DFT results

ZnAg2AsSe2S2 [C2] | PET-MAD-S 1.6 (machine-learned potential) | bulk modulus B0: 53 GPa
Cu4Co3 [R3m] | MACE-MPA-0 (machine-learned potential) | bulk modulus B0: 153 GPa
AlSc2N3 [P2_1/m] | PET-MAD-S 1.6 (machine-learned potential) | bulk modulus B0: 210 GPa
CoSeBr [C2/m] | rVV10 (remark: doubtful: it relaxed to a cell whose proportions differ from the given one's by over 8%) | bulk modulus B0: 39 GPa
Pd5Pt4Ge4 [I4/m] | GGA-PBEsol | bulk modulus B0: 186 GPa
Pd2ZrLaSb2 [P-3m1] | GGA-PBEsol | bulk modulus B0: 104 GPa
Ga2TeSe [Pnma] | rVV10 | bulk modulus B0: 27 GPa
Sn3Si3N8 [Pm] | MACE-MPA-0 (machine-learned potential) | bulk modulus B0: 137 GPa